Calculated properties

| compound | symmetry | system | measured | method | result |
|---|---|---|---|---|---|
| InCoYLa₂ | No. 123 | - | - | r2SCAN meta-GGA | absorption of a small sphere in water (400 to 700 nm) 17 μm²/μm³; absorption of a small sphere in water (700 to 1350 nm) 7.1 μm²/μm³ |
| CdAuLa | No. 189 | - | - | r2SCAN meta-GGA | width of hyperbolic range 0.00 eV; mean interband ε2 from 800 to 2500 nm 33 |
| IrHf₄Si | No. 124 | - | - | r2SCAN meta-GGA | interband ε2 (0.5 eV) 94; interband ε2 (0.75 eV) 50; interband ε2 (1 eV) 32; interband ε2 (1.25 eV) 36; interband ε2 (1.5 eV) 26; interband ε2 (2 eV) 19 |
| AgPd₄W | No. 47 | - | - | r2SCAN meta-GGA | elastic constant (C44) 96.6 GPa; elastic constant (C55) 39.4 GPa; elastic constant (C66) 103 GPa |
| SnTl₂S₃ | No. 12 | - | - | r2SCAN + spin-orbit coupling | valence spin splitting 0.00 meV; valence spin splitting coefficient α 0.00 eV Å; conduction spin splitting 0.00 meV; conduction spin splitting coefficient α 0.00 eV Å |
| Sn₃Cu₈Mg | No. 156 | Sn-119 Mossbauer data | - | r2SCAN meta-GGA | mean isomer shift against CaSnO3 or SnO2 2.12 mm/s |
| Co₂La₁₀Cs₂I₁₇ | No. 12 | - | - | r2SCAN+rVV10 | distance to the next valence band of its spin 0.23 eV |
| SnUCl₆ | No. 163 | - | - | r2SCAN+U | electron mass (in the ab plane) 13 m_e; electron mass (along c) 8.0 m_e |
| SnNa₄Se₄ | No. 114 | - | SnNa4Se4 (tetragonal): band gap 2.17 eV (single crystal) | r2SCAN+rVV10 | computed least direct gap 1.99 eV; computed band gap with spin-orbit coupling 1.95 eV |
| Zn₂AuAg₄ | No. 55 | - | - | r2SCAN meta-GGA | interband ε2 (3 eV) 5.7; interband ε2 (5 eV) 3.4 |
| BaInNbO5 | C2/c | - | - | r2SCAN meta-GGA | mean electron effective mass 0.63 m_e |
| In5GaBr6 | C2/m | - | - | r2SCAN+rVV10 | volume 32.1 Å³/atom |
| Sc12Co5Sb | Immm | - | - | r2SCAN meta-GGA | net spin moment (with spin-orbit coupling) 0.18 μB per formula unit |
| Pu₂I₅ | No. 15 | - | - | r2SCAN+U | mean Bader charge (Pu) 1.67 e; mean Bader charge (I) -0.67 e |
| Bi₂Ni | No. 12 | - | - | r2SCAN meta-GGA | interband ε2 (0.5 eV) 66; interband ε2 (0.75 eV) 44; interband ε2 (1 eV) 37; interband ε2 (1.25 eV) 35; interband ε2 (1.5 eV) 31; interband ε2 (2 eV) 26 |
| SnZn₄Pt₃Sr₂ | No. 115 | - | - | r2SCAN meta-GGA | width of hyperbolic range 0.00 eV; mean interband ε2 from 800 to 2500 nm 35 |
| Ta₅Ba₃O₁₅ | No. 127 | - | - | r2SCAN meta-GGA | elastic constant (C11) 333 GPa; elastic constant (C12) 116 GPa; elastic constant (C13) 84.6 GPa; elastic constant (C33) 468 GPa; elastic constant (C44) 81.1 GPa; elastic constant (C66) 118 GPa |
| PtTl₂K₂O₆ | No. 12 | - | - | r2SCAN + spin-orbit coupling | r2SCAN gap with the coupling 1.44 eV |
| C₄H₁₀Cu₂I₂N₂ | No. 15 | - | - | r2SCAN+rVV10 | distance to the next valence band 0.09 eV |
| C₁₀H₈Cl₂MnN₂ | No. 50 | - | - | r2SCAN+rVV10 | hole density of states mass 10 m_e; effective density of valence states at 300 K 7.9e+20 per cm³; distance to the next valence band of its spin 0.00 eV |
| Ru₂TaSc | No. 123 | - | - | r2SCAN meta-GGA | quadrupole coupling size (Ta) 12.6 MHz; highest NQR line (Ta) 2.71 MHz; field gradient Vzz (Ru) 0.64 ×10²¹ V/m²; field gradient's asymmetry (Ru) 0.00; quadrupole coupling size (Ru) 7.08 MHz; highest NQR line (Ru) 2.12 MHz |
| In₃PtPd₁₂ | No. 123 | - | - | r2SCAN meta-GGA | plasma frequency 3.62 eV; rms Fermi velocity 2.98 ×10⁵ m/s; resistivity times mean free path 13.8 ×10⁻¹⁶ Ω m²; lowest plasma frequency 2.91 eV; highest plasma frequency 3.93 eV; resistivity times mean free path along best axis 11.9 ×10⁻¹⁶ Ω m² |
| SnGe₂S₆ | No. 15 | - | - | r2SCAN+rVV10 | gap slope with pressure -18.4 meV/GPa; computed gap slope with log volume 0.46 eV; computed least direct gap slope with log volume 1.31 eV; hydrostatic bulk modulus 24.9 GPa |
| La2Ru3RhGe4 | P-4m2 | - | - | r2SCAN meta-GGA | interband ε2 (0.5 eV) 30; interband ε2 (0.75 eV) 28; interband ε2 (1 eV) 20; interband ε2 (1.25 eV) 16; interband ε2 (1.5 eV) 16; interband ε2 (2 eV) 17 |